Simulation summary

Within ωB97M-V//ωB97X-D3(BJ), the gas-phase protolysis Al(C2H5)(OH)2 + H2O → Al(OH)3 + C2H6 is found to have a κ_Eckart (highest TS, 100 °C) of 1, a κ_Eckart (highest TS, 200 °C) of 1, a κ_Eckart (highest TS, 300 °C) of 1 and a κ_Eckart (highest TS, 400 °C) of 1.